Calculations on Re on Ga's site in β-Ga2O3 in C2/m (charge +1, spin 3/2, on the Ga site with 6 O at a mean 2.00 Å, about Cs symmetry, nucleus: Ga with 4 O at 1.83 to 1.86 Å, 3.39 Å from the atom with the most spin, mean of 2 alike) with HSE06 hybrid DFT (remark: the isotropic part lacks core polarization) yield a ⁶⁹Ga isotropic hyperfine coupling of 21.2 MHz and an anisotropic part (A∥ − a_iso)/2 of the ⁶⁹Ga hyperfine interaction of 1.25 MHz.
With r2SCAN on HSE06 geometries, we obtain for the Fe_Ga-Ge_Ga associate in wurtzite GaN (charge 0, spin 2, about C1 symmetry, nucleus: Ga with 4 N at 1.94 to 1.95 Å, 3.22 Å from the atom with the most spin) (remark: the isotropic part lacks core polarization; in a test radical the isotropic part was over 25% off the all-electron value) a ⁶⁹Ga isotropic hyperfine coupling of 7.66 MHz and an anisotropic part (A∥ − a_iso)/2 of the ⁶⁹Ga hyperfine interaction of 0.56 MHz.